{"compound": "(10-10)-oriented RbFeMo2O8 surface", "space_group": "No. 164", "system": "9.7 Å film", "method": "PBEsol+U", "largest spin moment on one atom [μB]": 3.237}
{"compound": "Fe5Co2", "space_group": "No. 69", "method": "PBE", "energy of formation [eV/atom]": -0.01}
{"compound": "Al2B3As4P", "space_group": "Cm", "method": "HSE06@PBE", "calculated band gap [eV]": 1.04}
{"compound": "TaTi2Se6", "space_group": "C2/m", "system": "sheet, 1 layer", "method": "rev-vdW-DF2", "remark": "doubtful: it includes the strain energy of another functional's geometry", "energy of formation [eV/atom]": -0.96}
{"compound": "(100)-oriented VNbO4 surface", "space_group": "No. 119", "system": "5.8 Å film", "method": "PBE", "largest spin moment on one atom [μB]": 1.517}
{"compound": "(11-20)-oriented CdZnSe2 surface", "space_group": "No. 160", "system": "8.4 Å film", "method": "PBE", "electron affinity [eV]": 4.19}
{"compound": "AuO2", "system": "(001)-cut slab, about 7 Å thick, with Cu for the outermost Au", "method": "revPBE", "work function [eV]": 6.47}
{"compound": "Na4MgAu", "space_group": "No. 97", "system": "point defect Li_Mg, 1 in 4", "method": "PBEsol", "lattice constant a [Å]": 7.804, "lattice constant c [Å]": 5.392, "mean distance from the doped site to its 2 nearest neighbours [Å]": 2.700, "change in volume per atom [%]": -1.228}
{"compound": "Pb4S3Se", "space_group": "R-3m", "system": "(10-10) surface, 6.2 Å film", "method": "HSE06", "calculated band gap [eV]": 0.82}
{"compound": "PbSiAs2", "space_group": "No. 160", "system": "2D form, 1 layer", "method": "SevenNet-0+D3(BJ) (machine-learned potential)", "energy of formation [eV/atom]": 0.14}
{"compound": "Bi2Sb2STeSe4", "space_group": "No. 6", "system": "2D form, 1 layer", "method": "PBE+D3(BJ)", "remark": "doubtful", "ionization energy [eV]": 5.72}
{"compound": "CrMo5Si2", "space_group": "No. 115", "method": "MACE-MPA-0 (machine-learned potential)", "bulk modulus [GPa]": 269}